Calculated properties

At the r2SCAN+SOC level, hexagonal RhAl2 (10-10) (P-62m) (18.4 Å film) shows a computed band gap of 0.00 eV.
According to DFT (LDA), tetragonal NbW (0 0 1) (P4/nmm) (19.4 Å film) has a WF of 4.13 eV.
At the DFT-r2SCAN level, Zr_Hf (site 2 of 2) in rhombohedral Hf2Ta5NbC8 (R3m) (16.7% Zr) shows an a-axis length of 3.189 Å, a unit cell dimension c of 62.43 Å, an average distance from the dopant site to its 6 nearest neighbors of 2.308 Å and an atomic volume change ΔΩ/Ω_0 of 0.179 %.
According to DFT-PBEsol, monoclinic Cs2CdAsH (0 1 0) (P2_1/m) (6.7 Å film) has an ionization potential of 2.32 eV.
According to DFT-HSE06, orthorhombic Ca2GeP2 (1 0 0) (Cmc2_1) (7.6 Å film) has an ionization potential of 3.47 eV.
According to DFT-HSE06, monoclinic ScNbO4 (C2/m) has an E_form of -3.23 eV atom⁻¹.
At the PET-OMat-S (machine-learned potential) level, trigonal ZrTa2SiC4 (P3m1) shows a volume per atom of 13.9 Å^3/atom.
According to SevenNet-0 (machine-learned potential), V_Cd^{×} in orthorhombic CsLaCdTe3 (Cmcm) (36-atom cell, from the pure elements) has a formation energy of 1.79 eV.